Simulation summary

Crystal & Space group & Case & Theory & Remark & Result \\
\hline
IrRuO4 & P21/c & 1 + 1 superlattice & MS-PBEl & doubtful: it includes the strain energy of another functional's geometry & formation energy -0.68 eV/atom \\
Nb$_{4}$PdIn & No. 65 & - & SCAN & - & density of states within about 0.4 eV of the Fermi level 0.679 states/eV per atom \\